With GW (G0W0@r2SCAN), we obtain for Ga5AlP4Sb2 (Pmm2) a calculated min. direct gap of 1.191 eV. Calculations on C6H10INO2 (P-1, No. 2) with rVV10 (remark: doubtful: the cell isn't fully relaxed) yield a calculated min. direct gap of 3.402 eV. With SCAN+rVV10, we obtain for WCuRbO4 (I-4, No. 82) (biaxial ε∥ = +3%, (001) plane) a calculated min. direct gap of 2.061 eV. Calculations on K5HF4 (R-3m, No. 166) with HSE06 yield a calculated min. direct gap of 5.708 eV. With HSE06, we obtain for Au6RbCsSe4 (Cm, No. 8) (remark: doubtful: the gap is so narrow that the bands may be crossed or inverted) a calculated min. direct gap of 0.461 eV. With HSE06+D3, we obtain for InSe (C2/m) (-1% uniaxial strain along [100]) a calculated min. direct gap of 2.062 eV, a strain energy per atom of 0.491 meV per atom and a stress along the uniaxial loading direction (positive for tension) of -0.617 GPa. In the lab, unstrained InSe (hexagonal layered) shows a smallest direct gap of 1.4 eV. Calculations on GaIn7As4P4 (Pm, No. 6) with sX-LDA yield a calculated min. direct gap of 0.422 eV. Calculations on C7H5P (Pc, No. 7) with r2SCAN+D3(BJ) yield a calculated min. direct gap of 3.396 eV. With HSE06, we obtain for Al3Sc2BN6 (R3, No. 146) a calculated min. direct gap of 4.676 eV. Calculations on SnCdPb2S4 (R-3m, No. 166) (at the lattice parameters of Pb2CdSnSe4) with HISS yield a calculated min. direct gap of 1.239 eV. Calculations on La3AsS3 (P21/m, No. 11) (-0.8% axial strain in the [001] direction) with SCAN0 yield a calculated min. direct gap of 1.681 eV. With HSE06, we obtain for ScY3O6 (R3, No. 146) (-1.6% axial strain in the [0001] direction) a calculated min. direct gap of 6.153 eV, a strain energy per atom of 1.709 meV per atom and a stress along the uniaxial loading direction (positive for tension) of -2.489 GPa. Calculations on TaAg2LiSe4 (I-4, No. 82) with HSE06 yield a calculated min. direct gap of 2.502 eV. Calculations on Al7Sb5As2 (R3m, No. 160) (P = 1.5 GPa) with LAK yield a calculated min. direct gap of 1.116 eV. Calculations on SnInO3 (P-31m, No. 162) (-2.4% biaxial (0001) strain at constant perpendicular cell length) with r2SCAN yield a calculated min. direct gap of 2.153 eV. Calculations on BiLi2TlCl6 (R-3, No. 148) (P = 0.5 GPa) with LDA yield a calculated min. direct gap of 3.142 eV.